Simulation summary

Task: estimate the r2SCAN+rVV10 result for Ni₂GeS₄ in I4̄2m (remark: doubtful: a missing or small moment may come from starting with too little spin, or none).
Answer: N(E) within ~0.2 eV of E_F 0.752 states/eV per atom

Q: What does SOGGA give for CrC in Fm-3m (-0.8% biaxial strain in the (110) plane)?
A: The N(E) within ~0.2 eV of E_F is 1.024 states/eV per atom, the mean magnitude of the group velocity on the Fermi surface is 3.177 10⁵ m/s, the spin polarization around the Fermi energy is 17.87 %, the largest local spin magnetic moment μ_spin is 0.265 μB, the total energy per atom referenced to zero strain is 2.134 meV atom⁻¹ and the ⟨σ_∥⟩ (tension positive) is -4.832 GPa.

Q: What does r2SCAN+SOC give for AuCuGaAl in Cmme?
A: The N(E) within ~0.2 eV of E_F is 0.257 states/eV per atom.

Q: What does vdW-DF2 give for CoNi₈ in I4/mmm?
A: The N(E) within ~0.2 eV of E_F is 1.588 states/eV per atom, the spin polarization around the Fermi energy is -78.89 % and the largest local spin magnetic moment μ_spin is 1.780 μB.

Task: estimate the rSCAN result for Ca2PtGaO6 in R-3 (at 8 GPa).
Answer: N(E) within ~0.2 eV of E_F 0.500 states/eV per atom

Task: estimate the mBEEF result for YPtP in P6̄m2.
Answer: N(E) within ~0.2 eV of E_F 0.349 states/eV per atom and mean magnitude of the group velocity on the Fermi surface 5.820 10⁵ m/s

Q: What does PBEsol give for ordered Hf₀.₇₅Ti₀.₂₅Ir in Imm2?
A: The N(E) within ~0.2 eV of E_F is 0.693 states/eV per atom.

Q: What does r2SCAN+SOC give for Au₇Ga in Fm3̄m?
A: The N(E) within ~0.2 eV of E_F is 0.323 states/eV per atom.

Task: estimate the HSEsol result for Zr₄NiGe in I422.
Answer: N(E) within ~0.2 eV of E_F 0.852 states/eV per atom

Task: estimate the HSE06 result for CoAsTe in Pmn2₁.
Answer: N(E) within ~0.2 eV of E_F 0.066 states/eV per atom

Task: estimate the WC result for TiIn6 in Fm-3m (on the lattice of ZrIn6).
Answer: N(E) within ~0.2 eV of E_F 0.650 states/eV per atom

Task: estimate the AM05 result for VIr₂Zn in P4/mmm (at 4 GPa).
Answer: N(E) within ~0.2 eV of E_F 0.737 states/eV per atom and mean magnitude of the group velocity on the Fermi surface 5.127 10⁵ m/s

Task: estimate the HSEsol+SOC result for Ga₂NSb in Pmc2₁ (at 8 GPa).
Answer: N(E) within ~0.2 eV of E_F 0.116 states/eV per atom

Q: What does r2SCAN+SOC give for BaZnAuGa₂ in Imm2 (on the lattice of BaMgAuGa2)?
A: The N(E) within ~0.2 eV of E_F is 0.443 states/eV per atom.

Q: What does r2SCAN+rVV10 give for NbNi₂In in Fm3̄m?
A: The N(E) within ~0.2 eV of E_F is 0.594 states/eV per atom and the mean magnitude of the group velocity on the Fermi surface is 3.513 10⁵ m/s.

Q: What does r2SCAN+D3(BJ)+SOC give for LaCaCu₂Ga₂ in P3̄m1?
A: The N(E) within ~0.2 eV of E_F is 0.797 states/eV per atom.

Q: What does PBEsol give for CrB-type molybdenum monoboride (+3.6% biaxial strain in the (100) plane)?
A: The N(E) within ~0.2 eV of E_F is 0.484 states/eV per atom, the mean magnitude of the group velocity on the Fermi surface is 5.603 10⁵ m/s, the total energy per atom referenced to zero strain is 48.05 meV atom⁻¹ and the ⟨σ_∥⟩ (tension positive) is 20.00 GPa.

Task: estimate the LDA result for YMn₂Ga₂C in P4/mmm.
Answer: N(E) within ~0.2 eV of E_F 0.666 states/eV per atom, spin polarization around the Fermi energy -23.88 % and largest local spin magnetic moment μ_spin 0.941 μB

Task: estimate the HSE06 result for Rh2NiInB in P4/mmm (remark: doubtful: the average over energy may be far from the value at the Fermi level itself, and can even change the other way).
Answer: N(E) within ~0.2 eV of E_F 0.092 states/eV per atom

Task: estimate the LDA (VWN) result for SrZn₂GaSi in I4mm.
Answer: N(E) within ~0.2 eV of E_F 0.242 states/eV per atom

Task: estimate the PBEsol result for CaSe₂ in Cmcm.
Answer: N(E) within ~0.2 eV of E_F 0.444 states/eV per atom

Task: estimate the r2SCAN result for Fe9Ge in C2/m (at 20 GPa).
Answer: N(E) within ~0.2 eV of E_F 0.393 states/eV per atom, spin polarization around the Fermi energy -0.98 % and largest local spin magnetic moment μ_spin 2.607 μB

Q: What does r2SCAN give for ordered Ge₀.₁Sn₀.₉ in R3m (-1.5% biaxial strain in the (0001) plane)?
A: The N(E) within ~0.2 eV of E_F is 0.048 states/eV per atom, the total energy per atom referenced to zero strain is 4.870 meV atom⁻¹ and the ⟨σ_∥⟩ (tension positive) is -1.561 GPa.

Q: What does HSE06 give for Ta₂ZrAsP₂ in Amm2?
A: The N(E) within ~0.2 eV of E_F is 0.528 states/eV per atom.